DFT results

Q: What does DFT (r2SCAN) give for the (101) surface of Mn3Si4 (I4/mmm) (8.5 Å film)?
A: The mean nearest-neighbour (NN) spacing is 2.371 Å, the z_max − z_min of the slab's atomic positions is 8.161 Å and the smallest interatomic separation is 2.309 Å.